Au diffusion in bulk Rh by PBEsol (remark: the same calculation in r2SCAN missed its lab check) => diffusion barrier of the Au_RhV_Rh pair 2.02 eV